First-principles data

Task: estimate the ωB97X-D3(BJ) result for gaseous IrF(CO)3⁻ (doublet, anion of: tricarbonylfluoroiridium).
Answer: maximum C-Ir-F angle 180 degrees